Computed values

At the r2SCAN+SOC level, LaAlH₆ [No. 166] shows a spin splitting of the valence band of 0.00 meV, a linear spin-splitting coefficient for holes of 0.00 eV Å, a conduction-band spin splitting of 0.00 meV and a conduction band spin splitting parameter α_c of 0.00 eV Å.
At the r2SCAN+rVV10 level, 119Sn Mössbauer spectroscopy of Sn₃SeS₂ [No. 71] shows a mean isomer shift δ with respect to CaSnO₃ or SnO₂ of 3.76 mm/s.